DFT results

r²SCAN+rVV10 predicts that CsRb2Ge2Cl7 in C2/m has a hole mass (along a) of 0.21 m_e, a hole mass (along b) of 0.21 m_e and a hole mass (normal to the ab plane) of 25 m_e.
r²SCAN+rVV10 gives InRhI6 in C2 a hole mass (along [101]) of 0.93 m_e, a hole mass (along b) of 3.6 m_e and a hole mass (along [10−1]) of 8.3 m_e.
r²SCAN+rVV10 gives InTl2Cs3Cl6 in C2/m a hole mass (along [10−1]) of 3.0 m_e, a hole mass (at 2° from [101]) of 34 m_e and a hole mass (along b) of 46 m_e.
r²SCAN+rVV10 predicts that C9H13NO6S in P21 has a hole mass (along b) of 9.6 m_e and a hole mass (at 3° from a) of 17 m_e.
r²SCAN predicts that H3O5LiS in Pna21 has a hole mass (along c) of 3.8 m_e.
r²SCAN+rVV10 predicts that AmKSiS4 in P21 has a hole mass (along b) of 1.4 m_e and a hole mass (along a) of 16 m_e.
r²SCAN+rVV10 predicts that Bi3Ca6As in P21/c has a hole mass (at 17° from c) of 0.40 m_e, a hole mass (along b) of 1.2 m_e and a hole mass (at 17° from the normal to the bc plane) of 2.6 m_e.
r²SCAN+rVV10 predicts that Bi4SiTe7 in P-3m1 has a hole mass (in the ab plane) of 0.38 m_e and a hole mass (along c) of 0.72 m_e.
r²SCAN+rVV10 predicts that C12H14BrNO2 in P21 has a hole mass (along b) of 6.4 m_e and a hole mass (along a) of 14 m_e.
r²SCAN+rVV10 predicts that CsSn2Br5 in I4/mcm has a hole mass (in the ab plane) of 2.4 m_e and a hole mass (along c) of 4.3 m_e.
r²SCAN gives RbLaO2 in R-3m a hole mass (in the ab plane) of 1.9 m_e and a hole mass (along c) of 3.1 m_e.
r²SCAN+rVV10 gives PuCaBr6 in R-3 a hole mass (in the ab plane) of 5.1 m_e and a hole mass (along c) of 1.1 m_e.
r²SCAN+rVV10 predicts that C11H13N2O2PS in P-1 has a hole mass (at 11° from [110]) of 3.3 m_e and a hole mass (at 26° from the normal to the bc plane) of 5.6 m_e.
r²SCAN+U gives BaFe2P4O14 in P-1 a hole mass (at 35° from a) of 8.6 m_e, a hole mass (at 21° from the normal to the ac plane) of 12 m_e and a hole mass (at 22° from c) of 15 m_e.
r²SCAN+rVV10 predicts that Tl3LaNp2S6 in C2/m has a hole mass (along b) of 7.5 m_e, a hole mass (at 9° from a) of 10 m_e and a hole mass (at 9° from the normal to the ab plane) of 44 m_e.
r²SCAN predicts that Sr2Pb2SmCu3O8 in P4/mmm has a hole mass (in the ab plane) of 0.40 m_e.